Calculated properties

| Compound | Space group | Functional | Remark | E_form [eV/atom] |
|---|---|---|---|---|
| monoclinic In4HgTe3 | P2/c, No. 13 | HSE | doubtful: it includes the strain energy of another functional's geometry | -0.27 |